When a surface Mo atom (bonded to 10 Mo, and to Cl and In of the adsorbate; 0.1 Å above the adsorbate-free surface's top heavy atom) beside reacted InCl3 (split into In (on Mo) and 3 × Cl (on Mo)) on clean Mo(110) (adsorbed at an areal density of 0.89/nm²) is calculated with r²SCAN on r²SCAN+rVV10 geometries (remark: other products may be lower), the Bader charge on Mo in the ground state is 0.17 e and the Bader charge on core-ionised Mo, counting the hole's positive charge is -0.27 e.